Calculated properties

the gas-phase protolysis MoF6 + CH3SH → Mo(CH3S)F5 + HF
functional: ωB97X-D3(BJ)
r(Mo–S) for the bond formed in the first product: 2.29 Å
MBO of the newly formed Mo–S bond in product 1: 1.40
q$_{Hirshfeld}$(Mo) in product 1: 0.99 e
newly formed H–F bond distance in product 2: 0.93 Å
Mayer bond order of the new H-F bond in the second product: 0.97